| Compound | Space group | System | Functional | Remark | Result |
|---|---|---|---|---|---|
| Mn2RuAl3 | P4/mmm, no. 123 | - | r2SCAN | doubtful | lowest ω_opt(Γ) (< 0 if imaginary) 142.7 cm-1 |
| Ge2SnTe4 | C2/m | - | HSE06 | - | calculated energy gap 0.00 eV |
| MgCdSn2P4 | I-4, no. 82 | - | r2SCAN+SOC | - | effective mass of electrons 0.12 m₀ |
| L21 ScCo2Sn | - | at p = 15 GPa | PET-OMat-S (machine-learned potential) | without LO-TO splitting | ω_max(Γ) 298 cm-1 |
| VMoF6 | R-3, no. 148 | - | HISS | - | calculated energy gap 3.78 eV |
| Ca2PbTe3 | P-3m1, no. 164 | - | PBEsol | without LO-TO splitting | ω_max(Γ) 213 cm-1 |
| In2SnS5 | P1, no. 1 | - | v2-sregTM | - | hole eff. mass (directional harmonic avg.) 0.946 m₀ |
| NbCr2C2 | R-3m, no. 166 | - | r2SCAN | without LO-TO splitting | ω_max(Γ) 607 cm-1 |